First-principles data

Calculations on the neutral zirconium vacancy (site 4 of 5) in ScZr12Al3 (P4/mmm, no. 123) (32 atoms/cell) with OFR2 yield a density of electronic states g(E) within roughly 0.4 eV on either side of the Fermi level of 1.075 states/eV per atom. Calculations on a nickel-for-cobalt substitution (site 1 of 3) in RuCo5Al6 (C2/m, no. 12) (1-in-15 replacement) with r2SCAN+rVV10 yield a density of electronic states g(E) within roughly 0.4 eV on either side of the Fermi level of 0.294 states/eV per atom.